Calculated properties

With LDA, we obtain for polar orthorhombic (Pca21) HfO2 with Al on 6.25% of the cation sites and compensating vacancies on 1.56% of the O sites ((111) thin film under -2% biaxial strain, one quasirandom Hf30Al2O63 supercell) (remark: not checked against measurements; the polar phase is strongly distorted) a mean static dielectric constant at fixed strain of 32.4, an out-of-plane static relative permittivity of the film, strain-clamped of 25.6, a direction-averaged optical permittivity of 5.03, a static dielectric constant along the long a axis at fixed strain of 20.4, an ε_22^S (static) of 37.5 and a static k value along the polar c axis at fixed strain of 39.3. Calculations on (Sc, P) co-doped monoclinic HfO2 (P21/c) with 9.38% Sc and 9.38% P on the cation sites (stress-free, Hf26Sc3P3O64 SQS supercell, one configuration) with HSE06 yield a mean static dielectric constant at fixed strain of 16.7, a smallest principal component of the clamped static dielectric tensor of 14.9, an intermediate principal static dielectric constant (strain-clamped) of 15.8 and a highest principal static relative permittivity at constant strain of 19.5. With LDA, we obtain for t-Hf0.5Zr0.5O2:La (P42/nmc) with 12.5% La on the cation sublattice and 3.12% charge-compensating V_O on the O sublattice (+2% biaxial strain relative to the polar phase's (111) plane, lowest-energy orientation for this phase, one Hf14Zr14La4O62 SQS cell) (remark: the same calculation in r2SCAN+rVV10 missed its lab check; the tetragonal cell is distorted, and is tetragonal only on average) a mean static dielectric constant at fixed strain of 33.8, a static ε^S_33 in the film frame, fourfold axis at ~55° to the film normal of 27.8, a smallest principal component of the clamped static dielectric tensor of 26.2, an intermediate principal static dielectric constant (strain-clamped) of 33.2 and a highest principal static relative permittivity at constant strain of 42.0. With PBEsol, we obtain for rutile TiO2 with 2 Zr for Ti in 8 formula units (one quasi-random cell, stress-free, space group P1, the ideal rutile cell's axes a ≤ b, single domain at 0 K and fixed strain) (remark: the same calculation in r2SCAN+rVV10 missed its lab check; the cell is polar, so this may be a frozen ferroelectric's response; undoped rutile TiO2 comes out much too soft) an average total (electronic + ionic) dielectric constant of 110, a static dielectric constant along a of 96.9, a zero-frequency dielectric constant for E ∥ b of 127 and a static k value in the c direction of 108. With r²SCAN, we obtain for tetragonal HfO2:Ti (P42/nmc, Ti at 6.25% of cations) (-1% biaxial strain relative to the polar phase's (001) plane, lowest-energy orientation for this phase, one Hf30Ti2O64 SQS cell) (remark: the same calculation in r2SCAN+rVV10 missed its lab check; the tetragonal cell is distorted, and is tetragonal only on average) a mean static dielectric constant at fixed strain of 28.1, an out-of-plane static permittivity at fixed strain, fourfold axis in plane of 32.0, a smallest principal component of the clamped static dielectric tensor of 18.9, an intermediate principal static dielectric constant (strain-clamped) of 31.9 and a highest principal static relative permittivity at constant strain of 33.3. With HSE06, we obtain for Si-doped monoclinic (P21/c) ZrO2 with 12.5% of the cation sites substituted, the dopants filling adjacent cation planes in turn, normal to the polar phase's c axis (relaxed lattice, Zr28Si4O64 simulation cell) (remark: the monoclinic phase is strongly distorted) a mean static dielectric constant at fixed strain of 19.2, a smallest principal component of the clamped static dielectric tensor of 16.4, an intermediate principal static dielectric constant (strain-clamped) of 19.1 and a highest principal static relative permittivity at constant strain of 22.2. With r2SCAN+rVV10, we obtain for polar orthorhombic (Pca21) ZrO2 with Fe on 6.25% of the cation sites and compensating vacancies on 1.56% of the O sites (stress-free, Zr30Fe2O63 SQS supercell, one configuration) a mean static dielectric constant at fixed strain of 26.6, a static dielectric constant along the long a axis at fixed strain of 21.9, an ε_22^S (static) of 27.3 and a static k value along the polar c axis at fixed strain of 30.6. With LDA, we obtain for the tetragonal P42/nmc phase of ZrO2 in which lanthanum replaces 6.25% of the cations, filling consecutive cation planes normal to the polar phase's b axis one at a time, and 1.56% of the oxygen atoms are removed for charge balance (relaxed lattice, Zr30La2O63 simulation cell) (remark: the same calculation in r2SCAN+rVV10 missed its lab check; the tetragonal cell is distorted, and is tetragonal only on average) a mean static dielectric constant at fixed strain of 35.5, a smallest principal component of the clamped static dielectric tensor of 29.4, an intermediate principal static dielectric constant (strain-clamped) of 31.6 and a highest principal static relative permittivity at constant strain of 45.5. With LDA, we obtain for Si-doped monoclinic ZrO2 (P21/c) with 6.25% of cation sites substituted (-3% biaxial strain relative to the polar phase's (001) plane, lowest-energy orientation for this phase, one Zr30Si2O64 SQS cell) (remark: not checked against measurements) a mean static dielectric constant at fixed strain of 18.9, a static ε^S_33 in the film frame, long axis along the normal and twofold axis in the plane of 15.9, a direction-averaged optical permittivity of 5.25, a smallest principal component of the clamped static dielectric tensor of 15.8, an intermediate principal static dielectric constant (strain-clamped) of 19.6 and a highest principal static relative permittivity at constant strain of 21.1. Calculations on polar orthorhombic (Pca21) ZrO2 with Mg on 6.25% of the cation sites and compensating vacancies on 3.12% of the O sites ((111) film at 0% biaxial strain, one quasi-random Zr30Mg2O62 cell) with r²SCAN (remark: not checked against measurements; linear only in small fields) yield a mean static dielectric constant at fixed strain of 28.3, an out-of-plane static relative permittivity of the film, strain-clamped of 29.1, a static dielectric constant along the long a axis at fixed strain of 20.8, an ε_22^S (static) of 26.6 and a static k value along the polar c axis at fixed strain of 37.4. With r2SCAN+rVV10, we obtain for Ti-doped monoclinic HfO2 (P21/c) with 12.5% of cation sites substituted (+2% biaxial strain relative to the polar phase's (111) plane, lowest-energy orientation for this phase, one Hf28Ti4O64 SQS cell) (remark: not checked against measurements) a mean static dielectric constant at fixed strain of 21.3, an out-of-plane static dielectric constant (constant strain, long axis ~55° and twofold axis ~55° from the film normal, normal inside the obtuse angle) of 23.0, a direction-averaged optical permittivity of 4.99, a smallest principal component of the clamped static dielectric tensor of 16.6, an intermediate principal static dielectric constant (strain-clamped) of 23.5 and a highest principal static relative permittivity at constant strain of 23.9. With LDA, we obtain for polar orthorhombic (Pca21) ZrO2 with Be on 9.38% of the cation sites and compensating vacancies on 4.69% of the O sites (stress-free, one quasi-random Zr29Be3O61 cell) (remark: the polar phase is strongly distorted; a more distorted form of the stress-free polar phase is lower) a mean static dielectric constant at fixed strain of 23.0, a static dielectric constant along the long a axis at fixed strain of 20.7, an ε_22^S (static) of 22.3 and a static k value along the polar c axis at fixed strain of 26.0. With r2SCAN+rVV10, we obtain for Hf0.5Zr0.5O2 in the polar orthorhombic Pca2_1 structure doped with Si at 3.12% of cation sites and containing uncompensated O vacancies at 1.56% of O sites (stress-free, Zr16Hf15SiO63 SQS supercell, one configuration) (remark: not checked against measurements) a mean static dielectric constant at fixed strain of 22.9, a direction-averaged optical permittivity of 5.00, a static dielectric constant along the long a axis at fixed strain of 20.2, an ε_22^S (static) of 24.3 and a static k value along the polar c axis at fixed strain of 24.2. Calculations on the monoclinic P21/c polymorph of ZrO2 doped with yttrium (12.5% of metal sites, each cation plane normal to the polar phase's b axis filled before the adjacent one is started) and compensated by oxygen vacancies (3.12% of oxygen sites) (relaxed lattice, Zr28Y4O62 simulation cell) with HSE06 yield a mean static dielectric constant at fixed strain of 19.0, a direction-averaged optical permittivity of 4.36, a smallest principal component of the clamped static dielectric tensor of 16.6, an intermediate principal static dielectric constant (strain-clamped) of 19.9 and a highest principal static relative permittivity at constant strain of 20.4. With HSE06, we obtain for polar orthorhombic (Pca21) HfO2 with Pr on 6.25% of the cation sites and compensating vacancies on 1.56% of the O sites (stress-free, one quasi-random Hf30Pr2O63 cell) a mean static dielectric constant at fixed strain of 21.7, a static dielectric constant along the long a axis at fixed strain of 19.2, an ε_22^S (static) of 22.8 and a static k value along the polar c axis at fixed strain of 23.0. With r²SCAN, we obtain for monoclinic (P21/c) ZrO2 with Gd on 6.25% of the cation sites and Nb on 6.25% of the cation sites (stress-free, one quasi-random Zr28Gd2Nb2O64 cell) a mean static dielectric constant at fixed strain of 21.2, a smallest principal component of the clamped static dielectric tensor of 17.1, an intermediate principal static dielectric constant (strain-clamped) of 22.4 and a highest principal static relative permittivity at constant strain of 24.2. With LDA, we obtain for magnesium-doped HfO2, monoclinic P21/c polymorph, 9.38% cation-site substitution, 4.69% of O sites vacant as compensation (stress-free, Hf29Mg3O61 SQS supercell, one configuration) a mean static dielectric constant at fixed strain of 16.3, a smallest principal component of the clamped static dielectric tensor of 14.2, an intermediate principal static dielectric constant (strain-clamped) of 16.9 and a highest principal static relative permittivity at constant strain of 17.7. With r²SCAN, we obtain for tetragonal (P42/nmc) Hf0.5Zr0.5O2 with La on 12.5% of the cation sites and W on 6.25% of the cation sites (stress-free, one quasi-random Hf13Zr13La4W2O64 cell) (remark: the same calculation in r2SCAN+rVV10 missed its lab check; the tetragonal cell is distorted, and is tetragonal only on average) a mean static dielectric constant at fixed strain of 32.1, a smallest principal component of the clamped static dielectric tensor of 22.4, an intermediate principal static dielectric constant (strain-clamped) of 34.9 and a highest principal static relative permittivity at constant strain of 38.9. With r2SCAN+rVV10 with PBEsol's Born charges and ε∞, we obtain for a perovskite-type SrTiO3/CaHfO3 superlattice with (111) interfaces (2 and 2 cation planes in turn, stress-free, space group R3, pseudocubic axes a ≤ b ≤ c, single domain at 0 K and fixed strain) (remark: this method missed its lab check; the cell is polar, so this may be a frozen ferroelectric's response; omits the quantum motion that keeps real SrTiO3 non-polar) an average total (electronic + ionic) dielectric constant of 38.5, an out-of-plane static dielectric constant of 37.6, a static dielectric constant along a of 38.4, a zero-frequency dielectric constant for E ∥ b of 38.6 and a static k value in the c direction of 38.6. With LDA, we obtain for Zr-doped monoclinic (P21/c) HfO2 with 50% of the cation sites substituted, the dopants filling adjacent cation planes in turn, normal to the polar phase's c axis (relaxed lattice, Hf16Zr16O64 simulation cell) a mean static dielectric constant at fixed strain of 18.5, a smallest principal component of the clamped static dielectric tensor of 15.0, an intermediate principal static dielectric constant (strain-clamped) of 19.1 and a highest principal static relative permittivity at constant strain of 21.2. Calculations on lanthanum-doped Hf0.5Zr0.5O2, monoclinic P21/c polymorph, 6.25% cation-site substitution, 1.56% of O sites vacant as compensation (0% biaxial strain relative to the polar phase's (001) plane, lowest-energy orientation for this phase, one Hf15Zr15La2O63 SQS cell) with LDA (remark: not checked against measurements) yield a mean static dielectric constant at fixed strain of 19.0, a static ε^S_33 in the film frame, long axis along the normal and twofold axis in the plane of 16.1, a direction-averaged optical permittivity of 5.15, a smallest principal component of the clamped static dielectric tensor of 15.8, an intermediate principal static dielectric constant (strain-clamped) of 20.1 and a highest principal static relative permittivity at constant strain of 21.1. Calculations on tetragonal (P42/nmc) HfO2 with Ce on 6.25% of the cation sites (clamped to the polar phase's (111) plane at 0% biaxial strain, in its own lowest orientation, one quasi-random Hf30Ce2O64 cell) with PBEsol (remark: the same calculation in r2SCAN+rVV10 missed its lab check; functionals disagree widely) yield a mean static dielectric constant at fixed strain of 78.4, a static ε^S_33 in the film frame, fourfold axis at ~55° to the film normal of 85.9, a smallest principal component of the clamped static dielectric tensor of 19.6, an intermediate principal static dielectric constant (strain-clamped) of 92.6 and a highest principal static relative permittivity at constant strain of 122.9. With LDA, we obtain for polar orthorhombic (Pca21) HfO2 with In on 18.8% of the cation sites and compensating vacancies on 4.69% of the O sites (stress-free, Hf26In6O61 SQS supercell, one configuration) (remark: the polar phase is strongly distorted) a mean static dielectric constant at fixed strain of 25.7, a static dielectric constant along the long a axis at fixed strain of 20.2, an ε_22^S (static) of 23.4 and a static k value along the polar c axis at fixed strain of 33.5. Calculations on tetragonal (P42/nmc) HfO2 with Ge on 25% of the cation sites (stress-free, one quasi-random Hf24Ge8O64 cell) with HSE06 (remark: the same calculation in r2SCAN+rVV10 missed its lab check; the tetragonal cell is distorted, and is tetragonal only on average; the cell is held, and may deform if free) yield a mean static dielectric constant at fixed strain of 24.9, a smallest principal component of the clamped static dielectric tensor of 16.3, an intermediate principal static dielectric constant (strain-clamped) of 25.8 and a highest principal static relative permittivity at constant strain of 32.5. With r2SCAN+rVV10 with PBEsol's Born charges and ε∞, we obtain for perovskite SrTiO3 with 3 Zr for Ti in 8 formula units (one quasi-random cell, stress-free, space group P1, pseudocubic axes a ≤ b ≤ c, single domain at 0 K and fixed strain) (remark: this method missed its lab check; the cell is polar, so this may be a frozen ferroelectric's response; omits the quantum motion that keeps real SrTiO3 non-polar) an average total (electronic + ionic) dielectric constant of 67.9, a static dielectric constant along a of 72.5, a zero-frequency dielectric constant for E ∥ b of 73.0 and a static k value in the c direction of 58.2. With PBEsol, we obtain for t-ZrO2 (space group P42/nmc) co-doped with 12.5% La and 6.25% Ce on cation sites plus 3.12% compensating V_O per O site (stress-free, Zr26La4Ce2O62 SQS supercell, one configuration) (remark: the same calculation in r2SCAN+rVV10 missed its lab check; the tetragonal cell is distorted, and is tetragonal only on average) a mean static dielectric constant at fixed strain of 38.3, a smallest principal component of the clamped static dielectric tensor of 29.2, an intermediate principal static dielectric constant (strain-clamped) of 32.9 and a highest principal static relative permittivity at constant strain of 52.7. Calculations on rutile TiO2 with 1 Sc for Ti and 1 interstitial Li in 8 formula units (lowest arrangement found, stress-free, space group P1, the ideal rutile cell's axes a ≤ b, single domain at 0 K and fixed strain) with PBEsol (remark: the same calculation in r2SCAN+rVV10 missed its lab check; functionals disagree on whether it's polar; the cell is polar, so this may be a frozen ferroelectric's response; undoped rutile TiO2 comes out much too soft) yield an average total (electronic + ionic) dielectric constant of 116, a static dielectric constant along a of 100, a zero-frequency dielectric constant for E ∥ b of 118 and a static k value in the c direction of 130. Calculations on t-HfO2:Bi (P42/nmc) with 12.5% Bi on the cation sublattice and 3.12% charge-compensating V_O on the O sublattice (stress-free, Hf28Bi4O62 SQS supercell, one configuration) with r2SCAN+rVV10 (remark: this method missed its lab check; the tetragonal cell is distorted, and is tetragonal only on average) yield a mean static dielectric constant at fixed strain of 33.0, a smallest principal component of the clamped static dielectric tensor of 23.5, an intermediate principal static dielectric constant (strain-clamped) of 31.6 and a highest principal static relative permittivity at constant strain of 43.9. With r²SCAN, we obtain for Ba/Nb co-doped tetragonal ZrO2 (P42/nmc) with 3.12% Ba and 6.25% Nb on the cation sites (stress-free, Zr29Nb2BaO64 SQS supercell, one configuration) (remark: the same calculation in r2SCAN+rVV10 missed its lab check; the tetragonal cell is distorted, and is tetragonal only on average; the cell is held, and may deform if free) a mean static dielectric constant at fixed strain of 46.9, a smallest principal component of the clamped static dielectric tensor of 20.4, an intermediate principal static dielectric constant (strain-clamped) of 57.2 and a highest principal static relative permittivity at constant strain of 63.1. Calculations on (Al, Ta) co-doped anatase TiO2 (1 Al_Ti + 1 Ta_Ti in 16 f.u.) (lowest arrangement found, stress-free, space group Pmm2, the ideal anatase cell's axes a ≤ b, single domain at 0 K and fixed strain) with PBEsol (remark: the same calculation in r2SCAN+rVV10 missed its lab check) yield an average total (electronic + ionic) dielectric constant of 44.6, a static dielectric constant along a of 52.4, a zero-frequency dielectric constant for E ∥ b of 55.0 and a static k value in the c direction of 26.3. Calculations on polar orthorhombic (Pca21) Hf0.5Zr0.5O2 with Ba on 3.12% of the cation sites and compensating vacancies on 1.56% of the O sites (stress-free, Zr16Hf15BaO63 SQS supercell, one configuration) with HSE06 yield a mean static dielectric constant at fixed strain of 23.3, a static dielectric constant along the long a axis at fixed strain of 20.4, an ε_22^S (static) of 24.4 and a static k value along the polar c axis at fixed strain of 24.9. With HSE06, we obtain for polar orthorhombic (Pca21) Hf0.5Zr0.5O2 with La on 6.25% of the cation sites and P on 6.25% of the cation sites (stress-free, Hf14Zr14La2P2O64 SQS supercell, one configuration) (remark: the polar phase is strongly distorted; a more distorted form of the stress-free polar phase is lower; linear only in small fields) a mean static dielectric constant at fixed strain of 36.4, a static dielectric constant along the long a axis at fixed strain of 21.1, an ε_22^S (static) of 32.8 and a static k value along the polar c axis at fixed strain of 55.3.